Computed values

When Li4NiMn3(PO4)4 [Pm] is calculated with r2SCAN+U shifted to the HSE06 gap, the refractive index extrapolated to infinite wavelength is 1.68, the high-frequency dielectric constant is 2.81, the refractive index n (λ = 589 nm) is 1.69, the birefringence in the long-wavelength limit is 0.010, the 589 nm birefringence is 0.010 and the Vd is 61.
We ran r²SCAN on tetragonal AgIn4F12 (silver indium fluoride) [No. 139] and found that its unscreened free-carrier plasma energy ħω_p is 2.62 eV, its lowest bulk plasmon energy is 1.81 eV, its onset of interband transitions is 7.91 eV, its transparency bandwidth above the plasmon resonance is 6.10 eV, its αs (opaque sample) is 61 % and its visible transmittance T_vis at a film thickness of 10 nm is 98 %.
We ran r2SCAN shifted to the HSE06 gap + spin-orbit coupling on cubic Bi3In5O12 (bismuth indium oxide) [No. 230] and found that its refractive index extrapolated to infinite wavelength is 2.29, its high-frequency dielectric constant is 5.25, its refractive index n (λ = 589 nm) is 2.41, its Vd is 13, its optical absorption edge at 1 μm⁻¹ (direct transitions only) is 3.42 eV and its calculated E_onset − Eg is 0.12 eV.
We ran r2SCAN+rVV10 on orthorhombic Ba2UTe4 (barium uranium telluride) [No. 55] and found that its average Bader volume of Ba is 29.4 Å^3, its average Bader volume of U is 23.6 Å^3 and its average Bader volume of Te is 48.6 Å^3.